{"compound": "rutile VO2", "space_group": "P42/mnm", "system": "Ru substituting for V, 12.5% Ru", "method": "HSE", "remark": "doubtful", "net spin magnetization integrated over the cell [μB]": 5, "maximum local spin moment [μB]": 1.450}
{"compound": "orthorhombic SSe", "space_group": "P212121", "system": "chlorine atom occupying a selenium lattice site (site 2 of 2), substituted fraction x = 1/16", "method": "r²SCAN+D3(BJ)", "net spin magnetization integrated over the cell [μB]": 1, "maximum local spin moment [μB]": 0.321}
{"compound": "rutile SnO2", "space_group": "P42/mnm", "system": "Ag substituting for Sn, 1 in 8", "method": "PBEsol+U", "remark": "doubtful", "net spin magnetization integrated over the cell [μB]": 0.500, "maximum local spin moment [μB]": 0.162}
{"compound": "rhombohedral F6MnNi", "space_group": "R-3", "system": "neutral antisite manganese on the nickel sublattice, 32-atom supercell", "method": "GGA-PBEsol", "net spin magnetization integrated over the cell [μB]": 23, "maximum local spin moment [μB]": 3.606}
{"compound": "tetragonal CaCs2H4", "space_group": "I4/mmm", "system": "neutral missing hydrogen atom (1-fold site), 35-atom supercell", "method": "r²SCAN", "net spin magnetization integrated over the cell [μB]": 1, "maximum local spin moment [μB]": 0.034}
{"compound": "orthorhombic LaYO3", "space_group": "Pnma", "system": "Ba substituting for Y, 1 in 8", "method": "GGA-PBEsol", "net spin magnetization integrated over the cell [μB]": 1, "maximum local spin moment [μB]": 0.339}
{"compound": "rhombohedral B2GaLuO6", "space_group": "R-3", "system": "nitrogen atom occupying an oxygen lattice site, 8.33% N substitution", "method": "r²SCAN", "net spin magnetization integrated over the cell [μB]": 1, "maximum local spin moment [μB]": 0.504}
{"compound": "SnSSe", "space_group": "R3m", "system": "neutral S vacancy (site 1 of 2), 24-atom cell", "method": "r²SCAN+D3(BJ)", "net spin magnetization integrated over the cell [μB]": 0.000, "maximum local spin moment [μB]": 0.000}
{"compound": "TaNbO5", "space_group": "C2", "system": "N substituting for O (site 1 of 6), 1 in 30", "method": "r²SCAN+D3(BJ)-ATM", "net spin magnetization integrated over the cell [μB]": 1, "maximum local spin moment [μB]": 0.694}
{"compound": "orthorhombic AsCaPSrZn", "space_group": "Cmc21", "system": "neutral antisite zinc on the phosphorus sublattice, 30-atom supercell", "method": "AM05", "remark": "doubtful: a missing or small moment may come from starting with too little spin, or none", "net spin magnetization integrated over the cell [μB]": 0.000, "maximum local spin moment [μB]": 0.000}
{"compound": "ZnAlNO", "space_group": "Pmc21", "system": "As substituting for O, 1 in 8", "method": "r²SCAN", "net spin magnetization integrated over the cell [μB]": 1, "maximum local spin moment [μB]": 0.306}
{"compound": "Cs3KS2", "space_group": "P-4m2", "system": "neutral K vacancy, 24-atom cell", "method": "r²SCAN", "net spin magnetization integrated over the cell [μB]": 1, "maximum local spin moment [μB]": 0.168}